At the r2SCAN+D3 level, AgTe2I (P2_1/c) shows a net moment of 0.00 μB/atom. At the DFT (PBE) level, Li7CuO3(O2)4 (Cm) shows a density of 2.62 g/cm³, an energy above competing phases of 65 meV/atom, a cohesive energy of 3.66 eV/atom and a states at Fermi level of 0.35 per eV per atom.